Computed values

Q: What does r²SCAN+rVV10 give for the (211) surface plane of CdAs2 (I4_122) (remark: may be polar)?
A: The surface energy per unit area is 0.79 J/m².

Q: What does r²SCAN+rVV10 give for the (110) surface plane of In2TeS2 (I4_1md)?
A: The surface energy per unit area is 0.49 J/m².

Task: estimate the r²SCAN+rVV10 result for the (100) surface plane of Ga2AlN3 (Imm2).
Answer: surface energy per unit area 2.42 J/m²

Task: estimate the r2SCAN result for the (30-31) surface plane of YMgIn (P-62m).
Answer: surface energy per unit area 1.20 J/m²

Task: estimate the r²SCAN+rVV10 result for the (10-10) surface plane of Sc6NiTe2 (P-62m).
Answer: surface energy per unit area 1.02 J/m²

Q: What does r2SCAN give for the (102) surface of NbNiAs2 (Pnma) (no spin)?
A: The surface energy per unit area is 1.33 J/m².

Task: estimate the r²SCAN+rVV10 result for the (001) surface plane of HgZnTe2 (P-4m2) (remark: may be polar).
Answer: surface energy per unit area 1.10 J/m²

Q: What does r2SCAN give for the (013) surface plane of Ba2YCu2CoO7 (Pmmm)?
A: The surface energy per unit area is 0.89 J/m².

Q: What does r2SCAN give for the (100) surface of Na4GaAl2Ge3O12Br (Cc) (remark: may be polar)?
A: The surface energy per unit area is 1.17 J/m².

Q: What does r2SCAN give for the (013) surface plane of NbAl2 (Pnma)?
A: The surface energy per unit area is 1.69 J/m².

Task: estimate the r2SCAN result for the (01-11) surface plane of Ni2In3 (P-3m1) (no spin).
Answer: surface energy per unit area 1.12 J/m²

Task: estimate the r2SCAN result for the (331) surface of MgO (F-43m) (remark: may be polar).
Answer: surface energy per unit area 2.05 J/m²
Experimentally, MgO (Fm-3m) has a mean surface energy of 1 J/m² (298 K).

Task: estimate the r2SCAN result for the (014) surface plane of DyTaN2 (Pnma).
Answer: surface energy per unit area 2.05 J/m²

Q: What does r2SCAN give for the (110) surface plane of Ti2NbSb (P4/mmm)?
A: The surface energy per unit area is 1.40 J/m².

Task: estimate the r²SCAN+rVV10 result for the (130) surface plane of Hf3ZnN (Cmcm).
Answer: surface energy per unit area 2.21 J/m²

Task: estimate the r2SCAN result for the (0001) surface of InGeS3 (R-3).
Answer: surface energy per unit area 0.04 J/m²

Q: What does r2SCAN give for the (001) surface of K4ZnW3O12 (P212121)?
A: The surface energy per unit area is 0.13 J/m².

Q: What does r²SCAN+rVV10 give for the (312) surface of Hf4AlSi (I422)?
A: The surface energy per unit area is 2.41 J/m².

Q: What does r2SCAN give for the (101) surface of CuPN2 (I-42d) (remark: may be polar)?
A: The surface energy per unit area is 1.77 J/m².

Task: estimate the r2SCAN result for the (11-21) surface plane of YAu2Zn3 (P6/mmm).
Answer: surface energy per unit area 1.24 J/m²

Q: What does r²SCAN+rVV10 give for the (203) surface plane of In5SnSb3Te (P1)?
A: The surface energy per unit area is 0.53 J/m².

Q: What does r²SCAN+rVV10 give for the (010) surface plane of CuHg2AlTe4 (Pmn2_1)?
A: The surface energy per unit area is 0.27 J/m².

Q: What does r2SCAN give for the (311) surface of Mn7Fe (Fm-3m)?
A: The surface energy per unit area is 2.04 J/m².

Task: estimate the r2SCAN result for the (111) surface plane of Tm4NiAl (F-43m) (no spin).
Answer: surface energy per unit area 1.27 J/m²

Task: estimate the r²SCAN+rVV10 result for the (101) surface plane of Y10Ta4O25 (Pm).
Answer: surface energy per unit area 1.75 J/m²

Q: What does r2SCAN give for the (151) surface plane of NbMoB (Cmcm)?
A: The surface energy per unit area is 3.19 J/m².

Task: estimate the r2SCAN result for the (131) surface plane of Pa2Pt (Fmmm).
Answer: surface energy per unit area 1.61 J/m²

Task: estimate the r2SCAN result for the (211) surface plane of SmPd2Ge (Pnma).
Answer: surface energy per unit area 1.25 J/m²

Task: estimate the r²SCAN+rVV10 result for the (010) surface plane of Al4SiO8 (P-1) (remark: may be polar).
Answer: surface energy per unit area 1.27 J/m²

Q: What does r²SCAN+rVV10 give for the (100) surface plane of SrCaSi (Pnma)?
A: The surface energy per unit area is 0.79 J/m².

Q: What does r2SCAN give for the (100) surface plane of LaOS (Cmce)?
A: The surface energy per unit area is 0.67 J/m².

Q: What does r2SCAN give for the (213) surface plane of K2SrP4O12 (I-4)?
A: The surface energy per unit area is 0.43 J/m².